Calculated properties

Formula, Theory, Remark, Mo-C distance in the transition state (breaking bond) [Å], C-O distance in the transition state (forming bond) [Å], Magnitude of the transition state's imaginary frequency (rigid slab) [cm-1], Net Bader charge on the adsorbate in the transition state [e], Zero-point correction to the forward barrier [eV]
reaction Mo(C6H6)* + O* → Mo* + cyclo[CH(O)CHCHCHCHCH]* on Mo(111), rev-vdW-DF2, "the saddle is only one stage's, and another may be higher; DFT didn't follow the whole path", 2.17, 1.69, 271, -1.63, -0.11